Simulation summary

formula & space group & system & measured & functional & remark & magnetic moment [Bohr magnetons per atom] \\
\hline
MnSe & P$\bar{3}$m1, no. 164 & - & - & DFT (r2SCAN) & - & 0.0 \\
RhCo & R$\bar{3}$m, no. 166 & - & - & DFT-PBEsol & - & 1.1 \\
UAuC2 & P4/nmm & - & - & DFT (r2SCAN) & - & 0.6 \\
full-Heusler MnCo$_{2}$Ge & - & +1.6% biaxial strain in the (001) plane & unstrained MnCo2Ge (Heusler, Fm-3m): saturation moment per atom = 1.23 μB & hybrid DFT (HSE06) & - & 1.3 \\
HfNi7 & P-6m2 & - & - & DFT (r2SCAN) & - & 0.3 \\
Ru$_{6}$CoNi$_{3}$ & P4mm, no. 99 & -3.6% biaxial strain in the (001) plane, other dimensions held & - & DFT-PBEsol & doubtful & 0.1 \\
NpOs$_{2}$ & Fd$\bar{3}$m, no. 227 & - & saturation moment per atom = 0.13 μB (0 K) & DFT (r2SCAN) & - & 0.0 \\
Sc$_{5}$Co$_{4}$Sb & P4/mmm, no. 123 & - & - & DFT-PBEsol & - & 0.0 \\